Q: What does LDA give for TaRuCu2(100) (space group I4/mmm, No. 139) (9.1 Å film) (remark: doubtful: it includes the strain energy of another functional's geometry)?
A: The surface energy γ is 2.90 J/m2.

Q: What does PET-MAD-S 1.6+D3(BJ) (machine-learned potential) give for InSeF (space group C2/m, No. 12) (remark: without LO-TO splitting)?
A: The maximum zone-center phonon frequency (no LO-TO splitting) is 387 1/cm.